{"compound": "monoclinic Ca₂HfTaN₄", "space_group": "P2/m", "method": "r2SCAN+rVV10", "ΔH_f [eV atom⁻¹]": -1.70}
{"compound": "τ-MnAl", "space_group": "P4/mmm", "system": "ε_[100] = -0.5%, uniaxial", "method": "DFT-HSE06", "remark": "doubtful", "energy difference ΔE with respect to the unstrained lattice [meV per atom]": 0.237, "σ (uniaxial, tension positive) [GPa]": -0.927}
{"compound": "monoclinic Bi₂Te₅", "space_group": "C2/m", "method": "GFN1-xTB (tight binding)", "lowest optical phonon frequency at Γ (imaginary shown as negative) [cm⁻¹]": 25.88}
{"compound": "orthorhombic Al₆NP₅", "space_group": "Pmm2", "method": "evGW0@PBEsol", "calculated smallest direct gap [eV]": 1.412}
{"compound": "triclinic Al₂SeSH₂", "space_group": "P1", "method": "MACE-MPA-0+D3(BJ) (machine-learned potential)", "G_VRH [GPa]": 9.13, "polycrystalline Young's modulus (Hill) [GPa]": 23.58, "highest Gamma-point phonon wavenumber of the calculated cell [cm⁻¹]": 4173, "Poisson's ratio (Voigt–Reuss–Hill average)": 0.291}
{"compound": "rhombohedral H₄SnNCl₃", "space_group": "R3", "method": "DFT-PBEsol", "ΔH_f [eV atom⁻¹]": -0.81}
{"compound": "SbNbO4", "space_group": "Cmc21", "method": "PET-MAD-S 1.6+D3(BJ) (machine-learned potential)", "lowest optical phonon frequency at Γ (imaginary shown as negative) [cm⁻¹]": 53.90}
{"compound": "rhombohedral Li₂MgHgF₆", "space_group": "R3", "method": "GW (G₀W₀@PBEsol)", "calculated smallest direct gap [eV]": 6.071}
{"compound": "orthorhombic BaGa₂Se₄", "space_group": "Cccm", "method": "DFT-r2SCAN", "V/N [A^3/atom]": 29.4}
{"compound": "triclinic CdHg₅S₂Se₄", "space_group": "P1", "method": "DFT-PBEsol", "G_VRH [GPa]": 14.83, "polycrystalline Young's modulus (Hill) [GPa]": 40.79, "highest Gamma-point phonon wavenumber of the calculated cell [cm⁻¹]": 264.6, "mixing energy relative to Cd₃SSe₂ and Hg₃SSe₂ in the Cc structure [meV per atom]": 0.092, "Poisson's ratio (Voigt–Reuss–Hill average)": 0.375, "longitudinal wave velocity of the polycrystalline aggregate [km s⁻¹]": 3.138}
{"compound": "monoclinic WTlOI₂Br₂", "space_group": "C2/m", "method": "DFT-HSE06", "remark": "doubtful: it includes the strain energy of another functional's geometry", "ΔH_f [eV atom⁻¹]": -0.83}
{"compound": "orthorhombic Ca₂Ag₃Au₃Ga₄", "space_group": "Imm2", "method": "PET-MAD-S 1.6 (machine-learned potential)", "transverse sound velocity v_t of the polycrystalline aggregate [km s⁻¹]": 1.899, "Debye temperature from elastic constants [K]": 235.3}
{"compound": "orthorhombic SrPtZn₂Ga", "space_group": "Imm2", "method": "DFT-HSE06", "ΔH_f [eV atom⁻¹]": -0.56}
{"compound": "hexagonal Sb₂Te", "method": "OFR2", "density of states N(E) averaged over approximately E_F ± 0.2 eV [states/eV per atom]": 0.068}
{"compound": "trigonal MgCdZn₄Te₆", "space_group": "P3m1", "method": "DFT-PBEsol", "ΔH_f [eV atom⁻¹]": -0.44}
{"compound": "rhombohedral YCd₂AsO₆", "space_group": "R3", "method": "DFT-r2SCAN", "lowest optical phonon frequency at Γ (imaginary shown as negative) [cm⁻¹]": 80.87, "⟨ε_∞⟩": 4.315, "directionally averaged long-wavelength refractive index": 2.077, "extraordinary minus ordinary refractive index": -0.055}